Simulation summary

When CH$_3$C(C)NCHCHN on the mixed aluminum/nickel-terminated NiAl (110) surface is calculated with optB88-vdW//rev-vdW-DF2 (remark: the same calculation in rev-vdW-DF2 missed its lab check), the formation energy (against CH4(g), NH3(g) and H2(g)) is 6.03 eV. We ran rev-vdW-DF2 on TiNF on the mixed nitrogen/titanium-terminated TiN (100) surface (remark: this method missed its lab check) and found that its formation energy (against Ti(s), HF(g), NH3(g) and H2(g)) is -1.55 eV. We ran HSE06 on an O vacancy near the interface of SiO2 on Si3N4 (0.4 Å into the amorphous SiO2 from interface 1, at a site bonded to 2 Si, Fermi level at the VBM of amorphous Si3N4, against O2 molecules) (remark: one site in one model; the carrier is trapped on other atoms nearby; not checked against measurements) and found that its formation energy (charge -1) is 8.46 eV and its formation energy (charge -2) is 12.27 eV. We ran r2SCAN on an O vacancy near the interface of Al2O3 on GaN(0001) (2.9 Å into the amorphous Al2O3 from interface 2, the N face, (000-1), of GaN against Al2O3, at a site bonded to 3 Al, Fermi level at the VBM of GaN, against O2 molecules) (remark: one site in one model; not checked against measurements) and found that its formation energy (charge +1) is 5.16 eV and its formation energy (charge 0) is 6.00 eV. When Rh(CH$_3$C(O)CHC(CH$_2$)O)(CO)$_2$ on Rh(111) is calculated with r2SCAN+rVV10//rev-vdW-DF2 (remark: the same calculation in rev-vdW-DF2 missed its lab check; the slab's lower magnetic state isn't used), the formation energy (against Rh(s), CH4(g), H2O(g) and H2(g)) is 7.11 eV. When CNC(CH2)NC(ads) on CoSi(100) with Co/Si termination is calculated with r2SCAN+rVV10//rev-vdW-DF2 (remark: the same calculation in rev-vdW-DF2 missed its lab check; the slab's lower magnetic state isn't used), the formation energy (against CH4(g), NH3(g) and H2(g)) is 7.51 eV. When SiHI$_2$ adsorbed on the Si-terminated NbSi$_2$(10-12) surface pre-covered by 6.5 Br nm⁻² (1.53 nm² cell) is calculated with r2SCAN+rVV10//rev-vdW-DF2 (remark: the same calculation in rev-vdW-DF2 missed its lab check on clean surfaces; the surface itself rearranges; the layer rearranges into a higher form than its reference, and a lower one may exist), the formation energy (against HI(g), SiH4(g) and H2(g)) is -1.39 eV. When F on O's site in amorphous In-Ga oxide (In:Ga = 2:1) (at an O site originally bonded to Ga at 1.87 Å, Ga at 1.89 Å, In at 2.41 Å, In at 2.47 Å, Fermi level at the conduction band minimum, against ½F2 and ½O2) is calculated with HISS (remark: a learned potential made the glass; not checked against measurements; one site in one model), the formation energy (charge +1) is 0.15 eV and the formation energy (charge -1) is 0.06 eV.